CoAl2CrO6 (R3, #146); r²SCAN+U; crystal density: 4.89 g/cc; E_hull (compound itself excluded from the hull): 53 meV atom⁻¹
VBeSi (P6_3/mmc, #194); r2SCAN; formation energy from the elements: -0.24 eV per atom
K2MnF6 (P-3m1); r²SCAN+U; formation energy from the elements: -2.94 eV per atom
HfFe3Co8Al4 (Pm-3m, #221); r2SCAN; crystal density: 8.07 g/cc; E_hull (compound itself excluded from the hull): 36 meV atom⁻¹; cohesive energy (E_coh): 4.93 eV per atom; electronic density of states at the Fermi level N(E_F): 0.15 per eV per atom
ThCr2Si2-type HoIr2Si2; r2SCAN; cell volume per atom: 16.2 Å3/atom
RbCr2SbTe2 (P6_3/mmc, #194); r²SCAN+rVV10; highest magnetic moment on any atom: 3.34 Bohr magnetons; saturation magnetic polarisation J_s: 0.00 T; modulus of the electron spin polarization P(E_F): 0.0 %; energy change from FM to the most stable non-FM ordering: -62.5 meV per magnetic atom
Lu3Ni2TaO9 (P2_12_12_1, #19), compare: mixture; LDA against the same mixture relaxed again; ΔE_LDA vs. competing-phase mixture: 28 meV atom⁻¹
CsTlSe (Pnma, #62); PBE; formation energy from the elements: -0.78 eV per atom
NaLiTiO3 (C2, #5); HSE06; formation energy from the elements: -2.60 eV per atom
MnPtAu (Imm2); PBE; cell volume per atom: 15.9 Å3/atom
NiVO3 (Cmcm, #63); r2SCAN; crystal density: 3.88 g/cc; cohesive energy (E_coh): 5.57 eV per atom
V5IrSi2 (Pm, #6); r2SCAN; crystal density: 8.17 g/cc; E_hull (compound itself excluded from the hull): 7 meV atom⁻¹; cohesive energy (E_coh): 5.62 eV per atom; electronic density of states at the Fermi level N(E_F): 0.59 per eV per atom